Calculated properties

According to r2SCAN+rVV10, the (001) surface of Sr5O4 (C2/m) has an adsorption energy of O by the try's functional of -3.98 eV.

At the r2SCAN+rVV10 level, Sn$_{2}$Se$_{3}$(0001) (No. 166) (slab: large) shows an adsorption energy of O by the try's functional of 1.86 eV, an adsorption energy of OOH by the try's functional of 5.14 eV and an adsorption energy of O less that of OOH by the try's functional of -3.28 eV.